With DFT (LDA), we obtain for Cd4S3Te (Cm) (-1.5% uniaxial strain along [100]) a calculated minimum direct band gap of 0.297 eV.
Calculations on cubic TiAl3 with PBEsol+DMFT yield a largest paramagnetic-state d-shell local moment at long times of 0.181 Bohr magnetons, a largest instantaneous d-shell magnetic moment of 1.655 Bohr magnetons and a quasiparticle mass enhancement of 1.126.
Calculations on Ni6FeSb (No. 65) with DFT (LDA) (remark: doubtful: it includes the strain energy of another functional's geometry) yield a ΔE_f of -0.06 eV/atom.
With TPSSh, we obtain for GaAlB2As4 (No. 8) (with the lattice vectors of GaAlB2P4) a calculated minimum direct band gap of 1.273 eV.
With DFT (r2SCAN), we obtain for InAlAsSb (No. 25) (under 2 GPa) an a-axis lattice constant of 4.259 angstrom, a b-axis length of 4.307 angstrom, a lattice constant c of 6.066 angstrom, a ρ of 5.052 g/cm3, an average distance from each atom to its closest neighbor of 2.561 angstrom and a shortest Al–neighbor distance in the first coordination shell of 2.490 angstrom.
Calculations on V3In (No. 223) with DFT (PBEsol) (remark: doubtful: the cell is unstable against strain in DFT) yield an elastic stiffness c11 of 181.6 GPa, an elastic stiffness c12 of 160.1 GPa and an elastic stiffness c44 of -15.27 GPa.
With hybrid DFT (HSE06), we obtain for BaCa2P2 (No. 164) (+3% strain along the [11-20] axis, no transverse cell relaxation) a calculated energy gap of 2.14 eV.
Calculations on Ni3In (No. 194) (under uniaxial strain of -1.6% in the [1-100] direction) with DFT (PBEsol) yield a density of states within about 0.2 eV of the Fermi energy of 1.119 states/eV per atom, a degree of spin polarisation around E_F of -38.77 %, a max. atomic spin moment m_s of 0.189 Bohr magnetons, a strain energy of 1.726 meV/atom and a uniaxial tensile stress (negative in compression) of -2.697 GPa.